Computed values

DFT-PBEsol gives In2GaAl2N5 (space group R3m) (remark: doubtful) a static ε_r of 11.4. DFT-HSE06 gives Ti4PtZn (space group Cmmm, #65) a mean atomic volume of 15.9 Å^3/atom. TASK predicts that BeCdGe2P4 (space group I-4, #82) has a hole eff. mass (directional harmonic avg.) of 0.260 m_e. DFT-PBEsol gives Zr6CuSn (space group Pm-3) a formation enthalpy of -0.23 eV per atom. DFT-r2SCAN predicts that Y2FeZnC (space group P4/mmm, #123) (+3.6% strain applied along the [110] axis) (remark: without LO-TO splitting) has a top zone-centre optical mode of 722 cm⁻¹. optB88-vdW predicts that NbTe2 (space group P63/mmc) has a formation enthalpy of -0.49 eV per atom. DFT-HSE06 gives Cd3ZnS2Te2 (space group P3m1) (at 6 GPa) a relative change in volume ΔV/V_0 of -9.306 %. HSE06+D3(BJ) gives BeZnI3Br (space group P1, #1) a calculated minimum direct energy gap of 4.540 eV. r2SCANh predicts that Cs2MoF5 (space group P4/mmm, #123) (remark: not the ground state) has a magnetic moment per atom of 0.38 μB per atom. DFT-r2SCAN gives TlRbBi2S4 (space group C2) (on the lattice of CsRbBi2S4) a calculated bandgap energy of 1.71 eV. N12 gives Rb6OTe2 (space group Fm-3m, #225) a formation enthalpy of -0.86 eV per atom. r2SCAN+rVV10 gives Zr3SSeTe4 (space group P3m1, #156) a lowest q = 0 optical phonon frequency ν_opt (minus sign if imaginary) of 19.12 cm⁻¹. DFT-PBEsol predicts that In4Ga2As3Sb3 (space group P3m1, #156) (-0.5% strain applied along the [1-100] axis) has an E(ε) − E(0) of 0.150 meV atom⁻¹ and a tension-positive uniaxial stress of -0.326 GPa. DFT-PBEsol predicts that Cu2ZnSiS2Te2 (space group C2) (+1.5% biaxial strain in the (001) plane, other dimensions held) (remark: without LO-TO splitting) has a top zone-centre optical mode of 431 cm⁻¹. DFT-PBEsol gives BaIrNiCu (space group R3m) (+0.8% biaxial strain in the (0001) plane) (remark: doubtful) a Fermi velocity averaged over the Fermi surface of 2.281 10⁵ m/s. HSE06+BSE gives GeSe2O6 (space group P21/c, #14) an exciton binding energy (lowest direct state) of 0.820 eV, a spectral position of the lowest-energy bright exciton of 5.078 eV and a n_BSE(589 nm) of 1.962. PET-OMat-S (machine-learned potential) predicts that Hf5ScRu4Ga2 (space group I4/mmm, #139) has a Voigt–Reuss–Hill shear modulus of 65.78 GPa, a VRH Young's modulus of 171.8 GPa, a highest Γ-point phonon frequency of the simulation cell of 257.8 cm⁻¹, a ΔH_mix relative to Sc3Ru2Ga (P4/mmm) and Hf3Ru2Ga (P4/mmm) of -6.743 meV atom⁻¹, a Voigt-Reuss-Hill Poisson ratio ν_VRH of 0.306 and a longitudinal sound velocity v_l (polycrystalline) of 4.476 km s⁻¹. DFT-r2SCAN gives Ca4ScGa5O13 (space group I-4) a highest Γ-point phonon frequency of the simulation cell of 762.4 cm⁻¹. DFT-PBEsol gives MoPtAl2 (space group P4/mmm) (-3% biaxial strain in the (001) plane, other dimensions held) a lowest q = 0 optical phonon frequency ν_opt (minus sign if imaginary) of 128.3 cm⁻¹. HLE17 gives SrIn2SnO6 (space group R-3) (remark: doubtful) a hole eff. mass (directional harmonic avg.) of 2.778 m_e. DFT-PBEsol predicts that In3GaP2As2 (space group Amm2, #38) (sheared by +2.25% between the [100] and [010] axes) has an E(ε) − E(0) of 0.848 meV atom⁻¹ and a shear stress of 0.472 GPa. SevenNet-0 (machine-learned potential) predicts that Sn2GeSi (space group Pmm2) (-0.75% uniaxial strain along [010]) (remark: doubtful: it relaxed to a cell whose proportions differ from the given one's by over 8%) has a mean atomic volume of 28.3 Å^3/atom. PET-OMat-S (machine-learned potential) predicts that Lu2Ni2GeSi (space group P-6m2, #187) has a single-crystal elastic constant C44 of 66.53 GPa, a Voigt-Reuss-Hill Poisson ratio ν_VRH of 0.275, a longitudinal sound velocity v_l (polycrystalline) of 4.379 km s⁻¹, a transverse elastic wave velocity in the polycrystal of 2.439 km s⁻¹ and an elastic Debye temperature θ_D of 315.1 K. DFT-r2SCAN predicts that Sn3Si2C3 (space group Fmm2, #42) has a formation enthalpy of 0.62 eV per atom.